DFT results

HSE06 gives ZnPdP in F-43m, cubic a N(E) within ~0.2 eV of EF of 0.363 states/eV per atom and an average electron speed at the Fermi level of 8.639 10⁵ m/s.